At the r²SCAN+rVV10 level, InBiF6 (R-3, no. 148) shows a V/N of 15.6 Å³/atom.